First-principles data

AmSb [R-3m], lead substitutional on antimony, 1 in 14
functional: DFT (LDA)
density of states within about 0.4 eV of the Fermi level: 2.301 states/eV per atom
net spin moment of the cell: 0.000 μB
largest spin moment on one atom: 6.150 μB

YScRhPt [P4mm], neutral Rh vacancy, 32-atom cell
functional: BEEF-vdW
density of states within about 0.4 eV of the Fermi level: 0.570 states/eV per atom

Al5Cu3Ir2 [C2/m], palladium substitutional on copper (10-fold site), 1 in 12
functional: DFT (LDA)
density of states within about 0.4 eV of the Fermi level: 0.304 states/eV per atom

Pd5BiAs [P4/mmm], neutral Bi-on-Pd antisite (11-fold site), 28-atom cell
functional: hybrid DFT (HSE06)
density of states within about 0.4 eV of the Fermi level: 0.411 states/eV per atom